DFT results

Task: estimate the optB88-vdW result for Cu2NiSn (space group P4/mmm).
Answer: lowest optical phonon at the zone centre (negative if imaginary) 118.7 cm⁻¹

Q: What does EAM (force field) give for Ta3Pd (space group Cmmm) (at 8 GPa) (remark: doubtful: it relaxed to a cell whose proportions differ from the given one's by over 8%)?
A: The volume is 16.9 Å³ per atom.